First-principles data

Crystal & Space group & System & Theory & ΔE$_{sub}$ [eV] \\
\hline
potassium niobium oxide (KNbO$_3$) & Amm2 & $\mathrm{Ta_{Nb}}$ defect, substitution level 1/8 & r2SCAN+D3(BJ)-ATM & -0.73 \\